Simulation summary

LDA+SOC predicts that CsInHgSe2 in Cmme has a density of states within about 0.2 eV of the Fermi level of 0.128 states/eV per atom.
HSE predicts that NbTa5Mo6 in Immm ([001]–[010] shear strain: +5.4%) has a computed band gap of 0.00 eV.